First-principles data

formula  system  method  remark  result
a-InGaZnO4 cooled at a rate of 3 × 10¹² K/s  O atom (bonded to 1 In, 1 Ga and 2 Zn; 3.57 Å from the defect) at an O vacancy (charge 0; the missing O was bonded to 1 In, 1 Ga and 2 Zn; nearest metals Zn at 1.4 Å, Zn at 1.7 Å, In at 2.3 Å, Ga at 2.7 Å and Ga at 3.1 Å)  LAK on r2SCAN geometries  such values missed their lab check; a learned potential made the glass; includes a lasting rearrangement of the glass  ¹⁷O quadrupole coupling constant (C_Q) -3.86 MHz
isolated Kr⁰–Kr⁰ atom pair  lowest electronic state found, relative to the separate atoms  scalar-relativistic LDA  the same calculation in r2SCAN missed its lab check on noble gases' repulsion below 80 eV  interaction potential at an internuclear distance of 1.3 Å 62.07 eV; interaction potential at an internuclear distance of 1.4 Å 45.33 eV; interaction potential at an internuclear distance of 1.5 Å 33.89 eV; interaction potential at an internuclear distance of 1.6 Å 25.55 eV; interaction potential at an internuclear distance of 1.8 Å 14.03 eV; interaction potential at an internuclear distance of 2 Å 7.580 eV
Cl adatom on Ta(110)  -  r2SCAN+rVV10  not checked against measurements  energy of adsorption from the free atom (negative for stable adsorption) -5.113 eV
gaseous Al(C2H5)2Cl  -  PBE0-D3(BJ)  -  Al-C bond length (central atom to ligand) 1.952 Å; Al-Cl bond length (central atom to ligand) 2.116 Å; q(Al) from IAO population analysis, central atom 1.09 e; Bader charge on the central Al 2.29 e